- CsCl-type ScAl: PET-OMAD-S (machine-learned potential) volume 19 Å³/atom